crystal, symmetry, case, theory, remark, result
AlCl2I* → AlClI* + Cl* on the Al-terminated θ-CuAl2(001) surface, -, -, rev-vdW-DF2, this method missed its lab check, "activation energy (Ea) relative to the adsorbed reactant state 0.35 eV; transition-state level on the energy profile, with the gas-phase reactant as zero -1.64 eV"
"Ti-substituted Pca2₁ ZrO2, 6.25% of cation sites", -, "(111) film, -3% biaxial strain, one Zr30Ti2O64 SQS", LDA, not checked against measurements, "orientationally averaged static dielectric constant, clamped cell 24.6; static dielectric constant perpendicular to the film plane at constant strain 26.5; average high-frequency dielectric constant ε∞ 5.66; static dielectric constant along the long a axis at fixed strain 21.0; strain-clamped static dielectric constant εbb 25.8; εc at fixed strain (static, polar axis) 27.0"
H_i near the HfO2/SiO2/Si0.75Ge0.25(001) interface (Si0.75Ge0.25 strained to Si), -, "depth 0.4 Å in Si0.75Ge0.25 from interface 4 between its lower (001) face and SiO2, coordinated by 2 Si at q = +1, by 1 Si at q = -1", HSE06, one site in one model; a metastable level; this method missed its lab check; includes rebonding, vertical CTL from q = 0 to q = +1 with respect to the Si0.75Ge0.25 VBM 0.04 eV; Franck-Condon relaxation energy in charge state +1 after the vertical transition from 0 0.68 eV; configuration coordinate displacement ΔQ for the +1/0 transition 9.0 amu^½ Å
cyclo[CH(SiI)CHCHCHCH]* -> (Cp)* + SiI* on Si-terminated NbSi2(10-12), -, -, optB88-vdW//rev-vdW-DF2, "the same calculation in rev-vdW-DF2 missed its lab check; the barrier may be too low, as DFT didn't follow the whole path", activation energy (Ea) relative to the adsorbed reactant state 0.48 eV
LiNbO3-type lithium tantalate, -, "Si interstitial defect (Si_i), chemical potentials referenced to the elemental phases", r2SCAN with HSE06 band edges, a lower state may be missing; the guest may have taken a host atom's site; not checked against measurements, defect formation energy with EF halfway between the VBM and CBM -3.72 eV; favoured charge state with the Fermi energy at the middle of the band gap 4 e
inverse perovskite Ca3TlN, -, after r2SCAN structural relaxation, PBEsol + Boltzmann transport with a constant mean free path, the same calculation in r2SCAN missed its lab check; the mean Hall coefficient's sign depends on the scattering that is assumed, "ordinary Hall effect (OHE) coefficient at 295 K (weak field, negative for electrons) -0.384 ×10⁻¹⁰ m³/C"
"antipolar orthorhombic (Pbca) ZrO2 with Al on 3.12% of the cation sites, Y on 3.12% of the cation sites and compensating vacancies on 1.56% of the O sites", -, "stress-free, one quasi-random Zr30AlYO63 cell", LDA, not checked against measurements, smallest pseudocubic lattice constant 4.989 Å; intermediate pseudocubic lattice constant 5.038 Å; longest pseudocubic lattice parameter 5.201 Å
zirconium diboride, No. 191, "structure type AlB2, shear plane (11-22), shear direction [-1-123], other σij = 0", r²SCAN, -, strain normal to the shear plane at 42% shear strain 10.9 %
"Ru(0001)-(2×2)-O surface (0.25 ML, hcp sites)", -, "reaction Hf(NMe2)4 → Hf(NMe2)3* + NMe2* (dissociative adsorption), 1.01 nm² surface cell", RPBE//r2SCAN+rVV10, r2SCAN+rVV10 missed its lab check on barriers; crowded by its periodic images, "activation barrier relative to the adsorbed state 0.18 eV; transition-state energy relative to the separated reactants 0.98 eV; reverse activation energy 0.04 eV; overall reaction barrier, maximum energy rise from any state to a subsequent state 0.98 eV"
Al/Ta co-doped tetragonal HfO2 (P42/nmc) with 6.25% Al and 6.25% Ta on the cation sites, -, "in-plane lattice fixed to the polar phase's (001) plane at -2% biaxial strain, most stable orientation of this phase, one Hf28Al2Ta2O64 special quasirandom structure", r2SCAN+rVV10, "not checked against measurements; the tetragonal cell is distorted, and is tetragonal only on average", average high-frequency dielectric constant ε∞ 4.66
bare GaN(000-1)-2×2 surface with Ga adatoms, -, "reaction AlCl3(g) → AlCl2* + Cl* (dissociative adsorption; AlCl2 goes to the N rest atom and Cl to the Ga adatom) at an adatom and the nearest rest atom (bare Ga and bare N), 1.05 nm² surface cell", rev-vdW-DF2//r2SCAN+rVV10, not checked against measurements, E_ads of the unreacted molecule (negative = bound) -3.99 eV; E_rxn (product vs. separated reactants) -4.31 eV
an isolated pair of neutral Xe and Re atoms, -, "lowest electronic state found, relative to the separate atoms", scalar-relativistic PBE0, "not checked against measurements; lacks spin-orbit coupling, which matters here", potential energy of interaction with the atoms 2 Å apart 6.600 eV; potential energy of interaction with the atoms 2.2 Å apart 3.347 eV; potential energy of interaction with the atoms 2.4 Å apart 1.764 eV; potential energy of interaction with the atoms 2.6 Å apart 1.013 eV; potential energy of interaction with the atoms 2.8 Å apart 0.614 eV; potential energy of interaction with the atoms 3 Å apart 0.375 eV
bare h-La2O3(0001), -, "surface O atom (bonded to La, and to Mo of the adsorbate; 1.8 Å above the adsorbate-free surface's top heavy atom) beside the adsorbed product of the step MoO2Cl2 → MoO2Cl* + Cl*, surface coverage 0.83 nm⁻²", HSE06 ΔSCF on r2SCAN+rVV10 geometries, "its lab check passed, but had no case like this; the substrate's O line converged slowly; the product may have lower forms; a little less sure, as it converged slowly", O 1s chemical shift referenced to the substrate's own O 1s line 1.28 eV
gas-phase ion-pair formation e⁻ + Ru(CO)3(CNMe) → Ru(CO)3⁺ + CNMe⁻ (as loosely held pieces) + e⁻, -, CNMe: methyl isocyanide, PBE0-D3(BJ)//ωB97X-D3(BJ), not checked against measurements, "Eth (thermochemical, 0 K) 9.87 eV"
gaseous ZnCl(OMe2), -, name: chloro(dimethyl ether)zinc, ωB97M-V//ωB97X-D3(BJ), not checked against measurements, "electron affinity (adiabatic, anion in loosely held pieces) 1.95 eV"
In-Ga-O in the amorphous phase (In:Ga at. ratio 1:2), -, "Ga atom (bonded to 4 O; 3.08 Å from the defect) at interstitial H (charge -1; as H on metal; nearest metals Ga at 1.5 Å, Ga at 2.2 Å, Ga at 2.8 Å, Ga at 3.1 Å and Ga at 3.7 Å)", HSE06 on r2SCAN geometries, such values missed their lab check; a learned potential made the glass; usually not the lowest form at this charge; includes a lasting rearrangement of the glass, quadrupole interaction constant C_Q of the ⁷¹Ga nucleus -20.5 MHz